Simulation summary

1. α-cristobalite SiO2(101) surface with 4.9 Cl atoms per nm², surface O atom (bonded to 2 Si; 2.9 Å below the surface's top heavy atom; one of 8 alike): HSE06 ΔSCF on r²SCAN+rVV10 geometries (remark: its lab check passed, but had no case like this) O 1s binding energy (referenced to the vacuum level, calibrated to one measured line) 538.41 eV
2. monoclinic HfO2(001) hydroxylated to 7.6 bridged OH groups/nm², surface O atom (bonded to H and 2 Hf; donating an H bond to O; 0.7 Å below the surface's top heavy atom; one of 4 alike): PBEsol ΔSCF on r²SCAN+rVV10 geometries (remark: its lab check passed, but had no case like this) O 1s binding energy (referenced to the vacuum level, calibrated to one measured line) 536.58 eV, XPS chemical shift of O 1s from the substrate component 1.17 eV